Simulation summary

Calculations on Pb4SSe2Te in C2/m with r²SCAN yield a calculated lowest direct band-gap energy E_dir of 0.785 eV. Calculations on Sr4CdCuP2As2 in Pm with SevenNet-l3i5 (machine-learned potential) yield a volume of 29 Å³/atom. Calculations on AlGa2As3 in P-3m1 (cell parameters taken from In2AlAs3) with MS1 yield an average DOS within approximately ±0.2 eV of the Fermi level of 0.579 states/eV per atom. Calculations on AlZn2SrSi in I4mm with PET-OMat-S (machine-learned potential) (remark: without LO-TO splitting) yield a highest-frequency Γ mode without LO–TO splitting of 349 cm⁻¹.